Computed values

- ZrTiAg₂In₂ (P-4m2): HISS mixing enthalpy with respect to F-43m ZrAgIn and F-43m TiAgIn 12.04 meV atom⁻¹